Simulation summary

We ran LDA (VWN) on NaBrF6 (#166) and found that its direction-averaged hole mass mh (harmonic mean) is 1.610 m0.
When YSc4GaN6 (#10) (+4.5% uniaxial strain along [100]) is calculated with DFT-r2SCAN, the direction-averaged hole mass mh (harmonic mean) is 0.401 m0, the E_strain is 21.57 meV per atom and the uniaxial stress (tension positive) is 12.93 GPa.
We ran DFT-PBEsol on BiSbOS2 (#36) and found that its direction-averaged hole mass mh (harmonic mean) is 0.453 m0.
We ran DFT-r2SCAN on Ni3ZnO7 (R-3) (-1% biaxial strain in the (0001) plane) (remark: doubtful) and found that its direction-averaged hole mass mh (harmonic mean) is 6.097 m0.
When ordered K0.5Rb0.5LaO2 (#187) is calculated with LDA (VWN), the direction-averaged hole mass mh (harmonic mean) is 1.637 m0.
When C10H10Br4N2Pt (#12) (+3% shear strain between [001] and [010]) is calculated with rVV10 (remark: doubtful), the direction-averaged hole mass mh (harmonic mean) is 2.744 m0.
When CF4 (#36) (at 3 GPa) is calculated with r²SCAN+rVV10 (remark: doubtful), the direction-averaged hole mass mh (harmonic mean) is 5.730 m0.
We ran DFT-r2SCAN on K2Cd2STeSe (#8) (+0.75% biaxial strain in the (001) plane) (remark: doubtful) and found that its direction-averaged hole mass mh (harmonic mean) is 0.582 m0.
We ran DFT-PBEsol on Ba2SiS4 (#40) (on the lattice of Sr2SiS4) and found that its direction-averaged hole mass mh (harmonic mean) is 0.680 m0.
We ran DFT-r2SCAN on ordered Cd0.6Mg0.4Te (#160) (+2.4% biaxial strain in the (0001) plane, other dimensions held) and found that its direction-averaged hole mass mh (harmonic mean) is 0.316 m0, its E_strain is 10.35 meV per atom and its mean in-plane stress σ∥ (positive = tensile) is 2.002 GPa.
When Hg2NCl (P63/mmc) is calculated with DFT-r2SCAN, the direction-averaged hole mass mh (harmonic mean) is 1.001 m0.
We ran DFT (LDA) on Kr (#225) (at 6 GPa) and found that its direction-averaged hole mass mh (harmonic mean) is 0.868 m0.
We ran DFT-PBEsol on TiSiC2 (#186) and found that its direction-averaged hole mass mh (harmonic mean) is 0.736 m0.
We ran rev-vdW-DF2 on HfSn2S4Se2 (#8) (remark: doubtful: the gap is so narrow that the bands may be inverted) and found that its direction-averaged hole mass mh (harmonic mean) is 0.425 m0.
We ran HSE06+D3(BJ) on Ge3Cl8 (F-43c) (remark: doubtful) and found that its direction-averaged hole mass mh (harmonic mean) is 5.085 m0.
When HfO2 (#31) (+1.12% shear strain between [100] and [010]) is calculated with DFT-HSE06 (remark: doubtful), the direction-averaged hole mass mh (harmonic mean) is 2.917 m0.
When SnHgZn2S4 (#121) is calculated with DFT-r2SCAN, the direction-averaged hole mass mh (harmonic mean) is 1.410 m0.
When KNaPH (#156) (+3% uniaxial strain along [11-20], other dimensions held) is calculated with AM05, the direction-averaged hole mass mh (harmonic mean) is 1.145 m0, the E_strain is 2.799 meV per atom and the uniaxial stress (tension positive) is 1.192 GPa.
When AgC4N3 (Ima2) (at 2 GPa) is calculated with r²SCAN+D3(BJ) (remark: doubtful), the direction-averaged hole mass mh (harmonic mean) is 1.589 m0.
We ran TASK on CaSnO3 (P4/mbm) (on the lattice of CaZrO3) and found that its direction-averaged hole mass mh (harmonic mean) is 1.112 m0 and its median photon energy hν for optical transitions is 10.29 eV.
When C6H8N2O2 (P21/c) (at 2 GPa) is calculated with OFR2, the direction-averaged hole mass mh (harmonic mean) is 2.319 m0.
When ordered In0.5Al0.5S0.25Te0.75 (#156) (-1% biaxial strain in the (0001) plane) is calculated with r²SCAN+D3(BJ), the direction-averaged hole mass mh (harmonic mean) is 0.329 m0, the E_strain is 1.734 meV per atom and the mean in-plane stress σ∥ (positive = tensile) is -0.891 GPa.
We ran DFT-r2SCAN on CaGa4O7 (#15) (+1.5% uniaxial strain along [010]) (remark: doubtful) and found that its direction-averaged hole mass mh (harmonic mean) is 1.824 m0.
When SiCl2F3I (Cmce) is calculated with r²SCAN+rVV10, the direction-averaged hole mass mh (harmonic mean) is 1.340 m0.
When Li2ScAlO4 (#166) is calculated with LDA+U, the direction-averaged hole mass mh (harmonic mean) is 1.054 m0.
We ran DFT (LDA) on C6H8N2 (#14) and found that its direction-averaged hole mass mh (harmonic mean) is 1.672 m0.
We ran DFT-r2SCAN on HfSiC2 (#186) and found that its direction-averaged hole mass mh (harmonic mean) is 0.502 m0.
We ran DFT-PBEsol on MgTl2Se4 (P-42m) (remark: doubtful: the gap is so narrow that the bands may be inverted) and found that its direction-averaged hole mass mh (harmonic mean) is 0.109 m0.
We ran N12 on MgCuGaTe3 (#8) (remark: doubtful) and found that its direction-averaged hole mass mh (harmonic mean) is 0.206 m0.
When B2S2O9 (C2) is calculated with r²SCAN+rVV10 (remark: doubtful), the direction-averaged hole mass mh (harmonic mean) is 2.813 m0.
When SnGeSi4 (#8) is calculated with DFT-r2SCAN, the direction-averaged hole mass mh (harmonic mean) is 0.172 m0.
We ran DFT (LDA) on CsRbNaYCl6 (#216) (-2.4% biaxial strain in the (001) plane, other dimensions held) (remark: doubtful) and found that its direction-averaged hole mass mh (harmonic mean) is 1.535 m0.